Computed values

| crystal | symmetry | theory | linear birefringence | refractive index | lab value |
|---|---|---|---|---|---|
| Y<sub>2</sub>Be<sub>2</sub>SiO<sub>7</sub> | P-42<sub>1</sub>m, #113 | r2SCAN, of the electrons alone, at long wavelengths | 0.037 | 1.841 | - |
| scheelite-type LiBiF<sub>4</sub> | - | r2SCAN, of the electrons alone, at long wavelengths | 0.082 | 1.665 | - |
| CdAlSiAs<sub>3</sub> | C222<sub>1</sub>, #20 | HSEsol, of the electrons alone, at long wavelengths | 0.014 | 3.139 | - |
| Cd<sub>2</sub>SnSiP<sub>4</sub> | I-4, #82 | r2SCANh, of the electrons alone, at long wavelengths | 0.003 | 3.062 | - |
| HfGeC6 | P63mc | r2SCAN, of the electrons alone, at long wavelengths | 0.114 | 2.586 | - |
| ScNb<sub>3</sub>O<sub>6</sub> | P6<sub>3</sub>22, #182 | HSE06, of the electrons alone, at long wavelengths | 1.170 | 2.957 | - |
| NaTaO<sub>3</sub> | R3c, #161 | r2SCAN, of the electrons alone, at long wavelengths | 0.005 | 2.146 | - |
| Ge<sub>7</sub>Si | P-43m, #215 | r2SCANh, of the electrons alone, at long wavelengths | 0.000 | 3.795 | - |
| CaTiO3 | R3c | r2SCAN, of the electrons alone, at long wavelengths | 0.089 | 2.285 | CaTiO3 (Pnma): refractive index = 2.35 (at 589 nm); CaTiO3 (perovskite, orthorhombic, Pnma): size of the birefringence = 0.002 (single crystal, at 589 nm) |
| LuYB2O6 | C2/m | r2SCAN0, of the electrons alone, at long wavelengths | 0.016 | 1.767 | - |
| Sr<sub>2</sub>ZrGeO<sub>6</sub> | Fm-3m, #225 | PBE0, of the electrons alone, at long wavelengths | 0.000 | 1.973 | - |
| Ba<sub>2</sub>MoO<sub>5</sub> | I4cm, #108 | r2SCAN, of the electrons alone, at long wavelengths | 0.061 | 1.937 | - |